Computed values

Q: What does a mean-field microkinetic model on r²SCAN+rVV10//rev-vdW-DF2 (worse than guessing on published processes) give for thermal ALD of HfSi on Si-terminated HfSi(210) (axes b < c < a) from HfCpCl3, then SiH2I2 (doses: 10 Pa for 2 s then 100 Pa for 10 s, with 5 s purges) (remark: this model missed its lab check; the model has no sink for the precursor's carbon, so any that stays limits growth; some by-products' volatility is assumed; no growth of HfSi, with solid SiC favoured; that may be false, as this functional puts deposition too far uphill)?
A: The net Hf growth per cycle (100 °C) is 0.00 atoms/nm², the net Si growth per cycle (100 °C) is 0.00 atoms/nm², the net Hf growth per cycle (200 °C) is 0.00 atoms/nm², the net Si growth per cycle (200 °C) is 0.00 atoms/nm², the net Hf growth per cycle (300 °C) is 0.00 atoms/nm² and the net Si growth per cycle (300 °C) is 0.00 atoms/nm².

Task: estimate the result of a mean-field microkinetic model on rev-vdW-DF2 (worse than guessing on published processes) for thermal ALD of HfN on Hf/N-terminated HfN(100) from HfCl4, then (CH3)2NNH2 (doses: 10 Pa for 2 s then 100 Pa for 10 s, with 5 s purges) (remark: this model missed its lab check; the model lacks some of a nitride's states, so a lack of growth may be false; no growth of HfN; that may be false, as this functional puts deposition too far uphill).
Answer: net Hf growth per cycle (100 °C) 0.00 atoms/nm², net N growth per cycle (100 °C) 0.00 atoms/nm², net Hf growth per cycle (200 °C) 0.00 atoms/nm², net N growth per cycle (200 °C) 0.00 atoms/nm², net Hf growth per cycle (300 °C) 0.00 atoms/nm² and net N growth per cycle (300 °C) 0.00 atoms/nm²